{"formula": "monoclinic silver cadmium indium selenide AgCdInSe3", "sg": "Cm", "case": "substitutional sodium impurity at the cadmium site (NaCd), 1/6 substitution", "xc": "DFT (r2SCAN)", "lattice constant a [Å]": 14.36, "lattice constant b [Å]": 4.237, "lattice constant c [Å]": 6.226, "mean distance from the doped site to its 4 nearest neighbours [Å]": 2.766, "change in volume per atom [%]": 0.220}